Calculated properties

HfZr3N2 (space group Amm2) was studied in HSEsol, where its mean density of states in a window of roughly ±0.2 eV centred on EF equals 0.360 states/eV per atom. Within DFT-PBEsol, a Pd3Ge4(11-20) slab (space group R-3m, rhombohedral) (5.9 Å thick layer) is found to have a mean density of states in a window of roughly ±0.2 eV centred on EF of 0.415 states/eV per atom. A (110) thin film of Zr3Fe2Cu (≈9 Å thick, Cu → Zn substitution at the outermost Cu sites) was studied in DFT-HSE06, where its mean density of states in a window of roughly ±0.2 eV centred on EF equals 0.597 states/eV per atom. Within vdW-DF-C09, a Mg3LaY2Ir3(010) slab (space group Amm2, orthorhombic) (6.3 Å thick layer) is found to have a mean density of states in a window of roughly ±0.2 eV centred on EF of 0.617 states/eV per atom. Rh2AgSn4 (space group R-3m, rhombohedral) was studied in DFT-HSE06, where its mean density of states in a window of roughly ±0.2 eV centred on EF equals 0.339 states/eV per atom. Within optPBE-vdW, an atomically thin sheet of TiSn2TaS8 (space group P2/m, monoclinic) (layer count 2) (remark: doubtful: the cells may differ in a second way, such as a distortion that only some of them made, so their differences needn't come from the stated change) is found to have a mean density of states in a window of roughly ±0.2 eV centred on EF of 0.183 states/eV per atom. a TiMo2Al2(100) slab (space group P4/mbm, tetragonal) (13.5 Å thick layer) was studied in r2SCAN+SOC, where its mean density of states in a window of roughly ±0.2 eV centred on EF equals 0.569 states/eV per atom. The (110) surface of Sc2PdAg (space group P4/mmm) (11.7 Å film) was studied in DFT-r2SCAN (remark: doubtful: the k-mesh, or the interpolation on it, may be too coarse), where its mean density of states in a window of roughly ±0.2 eV centred on EF equals 0.755 states/eV per atom. Within DFT-HSE06, SrCaAu2Sn2 (space group P-3m1, trigonal) is found to have a mean density of states in a window of roughly ±0.2 eV centred on EF of 0.238 states/eV per atom. Within DFT-HSE06, SrCoNiP2 (space group I-4m2, tetragonal) is found to have a mean density of states in a window of roughly ±0.2 eV centred on EF of 0.351 states/eV per atom, a spin polarisation of the electronic states near the Fermi level of 18.30 % and a maximum spin magnetic moment on a single atom of 1.444 Bohr magnetons. Sc4STe5 (space group C2/m, monoclinic) was studied in DFT-r2SCAN, where its mean density of states in a window of roughly ±0.2 eV centred on EF equals 0.167 states/eV per atom. a Ta6Cr5Mn(001) slab (space group Immm, orthorhombic) (6.5 Å thick layer) was studied in DFT-r2SCAN, where its mean density of states in a window of roughly ±0.2 eV centred on EF equals 0.804 states/eV per atom and its maximum spin magnetic moment on a single atom equals 2.561 Bohr magnetons.